First-principles data

| Formula | Symmetry | Case | lab value | Theory | Remark | Result |
|---|---|---|---|---|---|---|
| cubic Al₂Dy₃Ni₆ | Im-3m | - | - | r²SCAN | - | shear modulus 57 GPa; Young's modulus 145 GPa |
| orthorhombic AsO₅Ta | Cmc2₁ | - | - | HSE06 | - | volume 15.8 Å³/atom |
| orthorhombic AgPPt₂ | Cmcm | - | - | r²SCAN | - | volume 17.8 Å³/atom |
| tetragonal Li₂Mg₃₀O₃₉Zn₈ | P4/mmm | - | - | HISS | - | calculated band gap by HISS 3.35 eV; calculated excess of the least direct gap over the band gap by HISS 0.86 eV |
| orthorhombic LaN₂Y | Pna2₁ | - | - | r²SCAN | - | density 5.45 g/cm³; energy above competing phases 102 meV/atom; cohesive energy 6.05 eV/atom |
| AgSCN | C2/c | - | - | r²SCAN | - | bulk modulus 23 GPa |
| orthorhombic CsISe₂Si₆Te₄Zr₆ | Cmcm | - | - | r2SCAN+rVV10 | - | density 5.70 g/cm³; energy above competing phases 21 meV/atom; cohesive energy 5.20 eV/atom; states at Fermi level 0.15 per eV per atom |
| monoclinic Fe₄Lu₃Si₈Tb | Pm | - | - | r²SCAN | - | shear modulus 80 GPa; Young's modulus 202 GPa |
| Li3LaAs2 | P-3m1 | - | - | HSE06 | - | calculated band gap 0.87 eV |
| tetragonal Cs₂Cu₄P₅Rh₂ | I4/mmm | - | - | PBEsol | - | bulk modulus 58 GPa |
| trigonal Au₆In₃Li₇Mg₃Na₂Sn₃ | P3m1 | - | - | r2SCAN+rVV10 | - | shear modulus 31 GPa; Young's modulus 81 GPa |
| C15 Co₂Nb | - | (311) slab | - | r²SCAN | - | work function 4.47 eV |
| Co3Ni2Cu | P4/mmm | - | - | r²SCAN | - | density 9.19 g/cm³; energy above competing phases 40 meV/atom; cohesive energy 4.54 eV/atom; states at Fermi level 0.73 per eV per atom |
| beta-MgMoO₄ | - | - | formation enthalpy -329.9 kcal/mol, or -2.384 eV/atom (298 K) | r2SCAN+rVV10 | - | formation energy -2.51 eV/atom |
| orthorhombic O₅Sr₂Zn₃ | Immm | (010) slab | - | r²SCAN | - | surface energy 0.85 J/m2 |
| orthorhombic AsSSc | Pnma | neutral vacant scandium site | - | r²SCAN | - | change of the net moment by a vacancy 0.00 μB |
| orthorhombic N₈Na₂TaW₅ | Pmmn | - | - | r²SCAN | - | volume 10.5 Å³/atom |
| trigonal HfN₂Sn | P-3m1 | ISPIN = 1 | - | HSE06 | - | calculated least direct gap 1.16 eV; density 8.58 g/cm³ |
| monoclinic SbO₂(OH)·H₂O | Pc | - | - | r2SCAN+rVV10 | - | bulk modulus 71 GPa |
| triclinic As₈Fe₂NiRh | P-1 | - | - | r²SCAN | - | shear modulus 92 GPa; Young's modulus 223 GPa |
| trigonal N₂Sc₂Zr | P-3m1 | (10-13) slab | - | r2SCAN+rVV10 | - | work function 2.90 eV |
| orthorhombic C₃GaNSi₃ | Amm2 | (011) slab | - | r²SCAN | may be polar | surface energy 3.18 J/m2 |
| Bi6O8Se | P4/mmm | - | - | r2SCAN+rVV10 | - | magnetic moment 0.00 μB/atom |
| monoclinic Al₈C₃N₄ | Cm | - | - | r²SCAN | - | formation energy -0.92 eV/atom |